DFT results

phenacite-type Li₂MoO₄
functional: B3LYP
calculated E_g (direct): 6.35 eV

LaIr₃ [R3̄m, No. 166]
functional: PET-OMat (a learned potential that was trained on PBE), at its own relaxed structure and not DFT's
formation energy per atom: -0.54 eV atom⁻¹